Calculations on Sn₃Pb₃S₄Se₂ [P3m1] (uniaxial strain ε = +2% along [0001]) with DFT-PBEsol yield a strain-induced change in total energy of 1.622 meV atom⁻¹ and an axial stress under uniaxial loading (tensile positive) of 1.031 GPa.

With HSE12s, we obtain for intermetallic MgTiPtCu [F-43m] (remark: without LO-TO splitting) a highest phonon wavenumber at q = 0 (without LO–TO splitting) of 307 cm-1.

Calculations on KMgCuS2 [P2/c] (at 1.5 GPa) with HISS yield a wavenumber of the lowest-lying optical phonon at the Brillouin zone centre (negative if imaginary) of 57.29 cm-1.

With DFT-HSE06, we obtain for Hf6ZrTiPd4 [I4mm] an electronic density of states near the Fermi level (within about 0.4 eV) of 0.541 states/eV per atom and an energy of mixing ΔE_mix (reference states: Hf₃TiPd₂ and Hf₃ZrPd₂, both in space group P4mm) of 5.476 meV atom⁻¹.

Calculations on iridium tungsten oxide (IrWO₅) [I4mm] with DFT-HSE06 (remark: doubtful; without LO-TO splitting) yield a highest phonon wavenumber at q = 0 (without LO–TO splitting) of 1038 cm-1.

Calculations on intermetallic RhPd₂In₃ [P4/mmm] with DFT-PBEsol yield a wavenumber of the lowest-lying optical phonon at the Brillouin zone centre (negative if imaginary) of 69.60 cm-1, a phonon-limited basal-plane resistivity at 300 K of 15.96 micro-ohm cm, a 300 K lattice-scattering resistivity along c of 14.65 micro-ohm cm, a λep of 0.589 and an electron mean free path at 300 K of 9.969 nm.

With PET-MAD-S 1.6 (machine-learned potential), we obtain for InHgF3 [Pm-3m] a polycrystalline shear modulus in the Voigt-Reuss-Hill approximation of 10.52 GPa, an E_VRH of 29.84 GPa, an elastic stiffness constant C11 of 96.39 GPa, an elastic stiffness constant C12 of 43.47 GPa, an elastic stiffness constant C44 of 5.03 GPa and a Poisson's ratio (Voigt–Reuss–Hill average) of 0.419.

Calculations on tantalum zirconium carbide (TaZr₃C₄) [Pm-3m] with DFT-HSE06 yield a computed bandgap of 0.00 eV.

Calculations on intermetallic MgAg₂Al₂ [C2/m] (at 4.5 gigapascals) with DFT-HSE06 yield a computed bandgap of 0.00 eV.

Calculations on L12 Pt3In [Pm-3m] (+3.6% uniaxial strain along [001]) with DFT-r2SCAN yield an electronic density of states near the Fermi level (within about 0.2 eV) of 0.748 states/eV per atom, a mean Fermi velocity ⟨vF⟩ of 3.975 10⁵ m/s and an axial stress under uniaxial loading (tensile positive) of 5.559 GPa.

With HSE03+SOC, we obtain for intermetallic HfV₂Al₄ [I4/mmm] (with the lattice vectors of HfV₂Ga₄) an electronic density of states near the Fermi level (within about 0.2 eV) of 0.315 states/eV per atom.

With DFT-PBEsol, we obtain for Ag2CdSnBr6 [R3] a ΔEf of -0.70 eV per atom.